Calculated properties

Calculations on an Er-for-Si substitution in 4H-SiC (P6_3mc, no. 186) (4H polytype, quasi-cubic (k) Si site, charge -1, no free-carrier scattering, 1e20 defects/cm³, averaged over directions) with PBEsol (partly with r²SCAN force constants) + T-matrix and Boltzmann transport (remark: the same calculation in r2SCAN missed its lab check on dopants that give free carriers; the defect's scattering is probably a little low; from a small supercell, whose images affect the defect strongly) yield a lattice contribution to the thermal conductivity at 200 K of 165 W/(m K), a lattice contribution to the thermal conductivity at 400 K of 103 W/(m K) and a lattice contribution to the thermal conductivity at 600 K of 76.8 W/(m K).